Simulation summary

EAM (force field) gives the (0001) surface of hcp Cu (P63/mmc) (8.4 Å film) a surface energy of 1.22 J/m2. Measurements on Cu (Fm-3m) find a mean surface energy of 1.725 J/m².
PET-MAD-S 1.6 (machine-learned potential) predicts that a neutral W vacancy defect (VW) in tetragonal tungsten disilicide (I4/mmm) (biaxially strained by -0.5% in the (001) plane, supercell of 27 atoms, tungsten-rich) has a formation energy of 3.60 eV.
PBE+D3(BJ) gives a freestanding sheet of Pt2SSe3 (P2/m) (2-layer) a cleavage energy of 0.66 J/m2.
DFT-PBEsol gives AuCu3-type LaPd3 a mean Fermi velocity of 7.244 10⁵ m/s.
PBE+D3(BJ) predicts that the gold lead phosphide Au2PbP2 (Cmcm) has a density of states within about 0.4 eV of the Fermi level of 0.294 states/eV per atom.
DFT-PBEsol gives cubic tantalum monocarbide a density of states within about 0.2 eV of the Fermi level of 0.319 states/eV per atom and a mean Fermi velocity of 9.497 10⁵ m/s.
DFT-r2SCAN gives the (100) surface of Si2CGe (P-4m2) (thickness t = 12.2 Å) (remark: doubtful) a work function of 4.49 eV.
DFT-PBEsol gives a neutral Ni vacancy defect (VNi) in intermetallic NiAl2 (I4/mmm) (27-atom supercell) a mean outward shift of the defect site's first shell of neighbours of -0.017 Å and a largest shift of a host atom of 0.064 Å.
WC gives the (11-20) surface of intermetallic SrAu2 (P6/mmm) (thickness t = 7.2 Å) a work function of 3.31 eV.
DFT-PBE gives the magnesium tin arsenide MgSnAs2 (R3m) a lattice constant a of 4.341 Å and a lattice constant c of 21.07 Å.
PET-MAD-S 1.6+D3(BJ) (machine-learned potential) predicts that MoSeTe (Pmn21) has a bulk modulus of 34 GPa.
DFT-PBE predicts that the (10-10) surface of AuCdSn2 (P-3m1) (3.9 Å film) has a work function of 4.21 eV.